Computed values

We ran SG4 on Sn2Ge7Si3 (P3m1) (+4.5% shear strain between [1-100] and [11-20]) (remark: without LO-TO splitting) and found that its maximum zone-center phonon frequency (no LO-TO splitting) is 445 cm^-1.

When Bi4Sb2S3 (P-3m1) is calculated with r2SCAN+D3(BJ) (remark: without LO-TO splitting), the maximum zone-center phonon frequency (no LO-TO splitting) is 225 cm^-1.

We ran HSE12 on MgSc3O (Pm-3m) (+3% shear strain between [110] and [001]) (remark: without LO-TO splitting) and found that its maximum zone-center phonon frequency (no LO-TO splitting) is 412 cm^-1.

When NaLuRuH6 (F-43m) is calculated with r2SCAN+D3(BJ)-ATM (remark: without LO-TO splitting), the maximum zone-center phonon frequency (no LO-TO splitting) is 1925 cm^-1.